Ti4FeZn (space group P4/mmm) / r²SCAN / formation energy: -0.15 eV/atom